DFT results

CdSrOTe [P6_3mc], using the SrZnOTe cell parameters by DFT (r2SCAN) → minimum optical phonon frequency ω_min at the Γ point (imaginary modes negative) 45.71 cm^-1, relative permittivity ε_r (electronic contribution, averaged over directions) 5.646, n_∞ (orientational average) 2.376
strontium zinc oxide SrZnO2 [R-3m], -1% isotropic strain within the (10-10) plane by DFT (PBEsol) → total (electronic + ionic) dielectric constant 6.9
RhPt2Zn [Cmmm] by DFT (LDA) → bulk modulus B 268 GPa
Zn3HgSe4 [Cm] by PET-OMat-S+D3(BJ) (machine-learned potential) → formation energy -0.51 eV per atom
Rb2CdF4 [I4/mmm] by LDA+SOC → calculated E_g 3.53 eV
rock-salt HfN [Fm-3m], -0.8% uniaxial strain along [111] by vdW-DF3-opt1 → electronic DOS in a window of about ±0.2 eV centered on the Fermi energy 0.299 states/eV per atom, average Fermi velocity 10.94 10⁵ m/s, total energy per atom referenced to zero strain 0.685 meV per atom, uniaxial stress (tension positive) -2.446 GPa
intermetallic CaLaAuIn [F-43m] by MACE-MPA-0 (machine-learned potential) → minimum optical phonon frequency ω_min at the Γ point (imaginary modes negative) 30.78 cm^-1
magnesium molybdenum nitride MgMoN2 [P6_3/mmc], -1.5% isotropic strain within the (10-10) plane by DFT (r2SCAN) → total energy per atom referenced to zero strain 8.696 meV per atom, average in-plane normal stress (+ tensile, − compressive) -9.540 GPa